First-principles data

## m-zirconium(IV) oxide, complex formed by Si replacing Zr and Y replacing Zr (Si_Zr–Y_Zr), charge 0, spin 1/2, about C1 symmetry, nucleus: Zr with 7 O at 2.03 to 2.28 Å, 4.24 Å from the atom with the most spin
PBEsol on HSE06 geometries results
remark: a lower, rearranged state exists; the isotropic part lacks core polarization
axial ⁹¹Zr hyperfine coupling b (A∥ = a + 2b): -6.95 MHz